Computed values

Formula, System, Method, Remark, Shortest bond from adsorbate S to surface Ru [Å]
C2H5SH adsorbed on bare Ru(0001), "adsorbed without dissociation, 0.99/nm²", vdW-DF2, "at best metastable, as a reacted form is lower in r2SCAN+rVV10", 2.44
C2H5SH adsorbed on the clean RuAl(110) surface, "adsorbed without dissociation, 1.00/nm²", rev-vdW-DF2, "at best metastable, as a reacted form is lower in r2SCAN+rVV10", 2.32